Calculations on Zr₂RuZn (space group P4/mmm, #123) with DFT (PBEsol) yield a second-order elastic constant C33 of 179.4 GPa, a second-order elastic constant C44 of 56.70 GPa, a direction-averaged Drude plasma frequency of 3.424 eV, an ab-plane unscreened plasma frequency of 3.435 eV, a Drude plasma energy ħω_p along the c axis of 3.402 eV and a ρ0λ averaged over transport directions of 19.62 10⁻¹⁶ Ω m².

With DFT (r2SCAN), we obtain for KNa₂PO₃S (space group Cm, #8) a softest optical mode frequency at q = 0 (negative if unstable) of 85.31 cm^-1, an average high-frequency dielectric constant of 2.644 and a direction-averaged n(0) of 1.626.

Calculations on Ta2Nb3W (space group Cmmm) with WC (remark: doubtful: it includes the strain energy of another functional's geometry) yield a heat of formation of 0.0 eV per atom.

Calculations on Co₃Ag₂Ni₃ (space group P3m1, #156) with r2SCAN+rVV10 yield a cell volume per atom of 12 Å³/atom.

Calculations on W5Ag (space group Cmmm) with MACE-MPA-0 (machine-learned potential) yield a heat of formation of 0.4 eV per atom.

Calculations on AgBS₂ (space group C2/c, #15) ((001) in-plane biaxial strain of -1%) with HSE06+D3 yield a cell volume per atom of 19 Å³/atom.

Calculations on HgGaI₄ (space group P1̄, #2) with DFT (LDA) yield a cell volume per atom of 34 Å³/atom.

With PBEsol+SOC, we obtain for Co5IrNi3 (space group P31m) a near-Fermi-level density of states (DOS, window half-width ≈ 0.4 eV) of 1.315 states/eV per atom, a maximum spin magnetic moment on a single atom of 1.703 Bohr magnetons and a largest magnitude of the atomic orbital moment μL of 0.133 Bohr magnetons.

Calculations on Sn₂Si₃C₃ (space group Pm, #6) with optB88-vdW yield a near-Fermi-level density of states (DOS, window half-width ≈ 0.2 eV) of 0.186 states/eV per atom.

Calculations on Ag₂ZnHfTe₄ (space group I4̄, #82) with N12 yield a CBM effective mass of 0.47 m₀.

Calculations on Ca₄AsS₂Cl (space group I4/mmm, #139) with DFT (r2SCAN) yield a length of lattice vector a of 5.780 Å, a unit-cell edge length c of 11.71 Å, a mass density of 2.842 g/cm^3 and an average nearest-neighbor distance ⟨dNN⟩ of 2.863 Å.

With PET-MAD-S 1.6 (machine-learned potential), we obtain for Cs₂RbPF₆ (space group Fm3̄m, #225) a polycrystalline P-wave velocity of 3.632 km s⁻¹, a transverse wave speed cT in a polycrystalline solid of 1.881 km s⁻¹ and a Debye characteristic temperature from elastic data of 230.6 K.

With AM05, we obtain for La2Hf2O7 (space group C2/m) a cell volume per atom of 18 Å³/atom.

With AM05, we obtain for ordered Sc₀.₂₅Ga₀.₂₅Al₀.₅N (space group P4̄2m, #111) (-3% [001] uniaxial strain) a cell volume per atom of 12 Å³/atom.

Calculations on LaGeN₂F (space group Cmcm, #63) with DFT (PBEsol) yield a hole effective mass mh* harmonically averaged over directions of 0.861 m₀, a G_VRH of 24.35 GPa, a Young's modulus (Voigt–Reuss–Hill average) of 63.60 GPa, a maximum zone-centre vibrational frequency of the computational cell of 954.7 cm^-1, a Poisson's ratio (Hill) of 0.306 and a polycrystalline P-wave velocity of 3.939 km s⁻¹.

Calculations on Mg₂PbSnTe₄ (space group P2/m, #10) with hybrid DFT (HSE06) (remark: doubtful: the gap is so narrow that the bands may be inverted) yield a CBM effective mass of 0.19 m₀.